With HISS, we obtain for an O vacancy with 2 N in place of 2 O beside it near the interface of amorphous SiO2 on amorphous InGaZnO4 (0.8 angstroms inside the InGaZnO4 (amorphous) from interface 1) (remark: one site in one model; a lower structure may be missing; involves a charge at which two N have bonded as N2 or its anion; includes a wider rearrangement of the stack; an unsure charge correction; not checked against measurements) a passivation reaction energy (negative if exothermic) exchanging atoms with N2 molecules and O2 molecules (Fermi level at mid-gap of amorphous InGaZnO4) of 4.94 eV. With HSE06 hybrid DFT, we obtain for an O vacancy with 2 N in place of 2 O beside it near the interface of monoclinic HfO2(001) on amorphous SiO2 (0.7 Å inside the m-HfO2 layer, measured from interface 1) (remark: one site in one model; not checked against measurements) a passivation reaction energy (negative if exothermic) exchanging atoms with N2 molecules and O2 molecules (Fermi level at mid-gap of monoclinic HfO2) of 7.61 eV.